DFT results

Calculations on a surface Al atom (bonded to 3 O, and to O of the adsorbate; 0.3 Å above the adsorbate-free surface's top heavy atom) beside reacted hexafluoroacetylacetone (enol) (split into C5HF6O2 (on Al) and H (on O)) on clean α-Al2O3(0001) surface (coverage 0.73 × 10¹⁴ cm⁻²) with PBEsol ΔSCF on r2SCAN+rVV10 geometries (remark: its lab check passed, but had no case like this; other products may be lower) yield a core-level Al 2p3/2 binding-energy shift (relative to the substrate's own line) of 0.31 eV.